Computed values

At the PET-OMat-S (machine-learned potential) level, ordered CuIn0.5Ga0.5Se2 [#82] (uniaxial strain ε = +3% along [001]) shows an energy relative to the unstrained cell of 2.735 meV/atom and a uniaxial stress, positive in tension of 1.258 GPa.